Relaxed structures from a DFT study of a free-standing 1.17 nm thick (110) film of Nb (Im-3m); 5 atomic layers, with 6.4 H atoms/nm² adsorbed in an ordered layer on the top face

They can include metastable forms, forms that only their symmetry keeps from distorting, and reference structures, such as a clean host or a free molecule. Many lattices were held, and may come from another functional.

A film (1 H and 10 Nb atoms), relaxed in PBEsol:
11
Lattice="1.9167 2.7106 0 -3.8334 2.7107 0 0 0 24.4" pbc="T T F"
Nb -0.814 2.641 7.749
Nb -3.687 2.639 7.752
Nb -1.776 1.275 9.944
Nb -2.734 3.985 9.941
Nb -3.695 2.615 12.241
Nb -0.825 2.619 12.237
Nb -2.74 3.965 14.526
Nb 0.128 3.969 14.506
Nb -1.797 5.327 16.722
Nb -0.845 2.62 16.797
H 0.631 3.611 17.816

A film (1 H and 10 Nb atoms), relaxed in r2SCAN:
11
Lattice="1.9167 2.7107 0 -3.8334 2.7106 0 0 0 24.4" pbc="T T F"
Nb -0.066 0.061 7.622
Nb -1.023 2.77 7.619
Nb -1.981 1.415 9.857
Nb 0.893 1.415 9.866
Nb -0.063 0.058 12.202
Nb -1.027 2.773 12.213
Nb -1.984 1.416 14.544
Nb 0.898 1.411 14.527
Nb -1.005 2.757 16.79
Nb -0.051 0.05 16.878
H 0.393 1.769 17.924
